crystal; case; method; remark; net atomic charge on the attacked Si (Bader) [e]; atoms-in-molecules (AIM) net charge of the leaving carbon [e]; QTAIM charge of the molecule's Br atom [e]; AIM charge on the hydrogen atom being transferred [e]
hydrogenated amorphous silicon-carbon alloy (a-SiC:H) with 42 at.% H (model composition Si₄₀C₄₄H₆₀); reaction Si-CH3 + HBr → Si-Br + CH4 of one molecule with one Si-CH3 bond, one representative 1.86 Å bond, the attacked silicon having 4 C neighbours and the leaving C having 3 H and 1 Si neighbours at 107°, 113° and 114° from the bond, at the transition state; r²SCAN+rVV10; "the glass is a bond-switching model; the highest of 2 saddles"; 2.38; -0.07; -0.67; 0.09